crystal; symmetry; theory; result
BiTa(P₂O₇)₂; P2₁/c, No. 14; r2SCAN; "hole effective mass along [010] 2.6 mₑ; mh* at 7° from [101̄] 5.2 mₑ; mh* at 6° from [101] 13 mₑ"
KCrSnS₄; Pm, No. 6; r2SCAN; "hole effective mass along [010] 0.46 mₑ; m*h,a 6.1 mₑ"
Rb₂(N₃)I; P4/mbm, No. 127; r²SCAN+rVV10; "valence-band hole effective mass within the ab plane 1.9 mₑ; hole effective mass along the c axis 27 mₑ"
KLiHfO₃; Cmcm, No. 63; r2SCAN; "m*h,a 2.6 mₑ; hole effective mass along [010] 3.3 mₑ; hole effective mass along the c axis 14 mₑ"
Ag₂CdSiTe₂Se₂; Fmm2, No. 42; r²SCAN+rVV10; "m*h,a 0.25 mₑ; hole effective mass along [010] 1.4 mₑ; hole effective mass along the c axis 6.6 mₑ"
RbIF₂; R3̄m, No. 166; r2SCAN; "valence-band hole effective mass within the ab plane 2.3 mₑ; hole effective mass along the c axis 18 mₑ"
Li₄YTaO₆; C2, No. 5; r2SCAN; "m* of holes at 9° from the c-axis 1.4 mₑ; hole effective mass at 9° from the a* axis 5.2 mₑ; hole effective mass along [010] 7.0 mₑ"
ZnMnSnO4; P4122; r²SCAN+U; "valence-band hole effective mass within the ab plane 8.0 mₑ; hole effective mass along the c axis 4.9 mₑ"
LiTaSeS; P6₃mc, No. 186; r2SCAN; "valence-band hole effective mass within the ab plane 0.62 mₑ; hole effective mass along the c axis 0.61 mₑ"
PbMnPa₂O₈; Cmmm, No. 65; r2SCAN; "hole effective mass along the c axis 0.45 mₑ; hole effective mass along [010] 0.79 mₑ"
CuP3O8; C2/m; r2SCAN; "hole effective mass along [010] 8.2 mₑ; mh* at 11° from [101] 28 mₑ"
Li5GaO4; Pbca; r2SCAN; "hole effective mass along the c axis 4.2 mₑ; m*h,a 4.3 mₑ; hole effective mass along [010] 4.5 mₑ"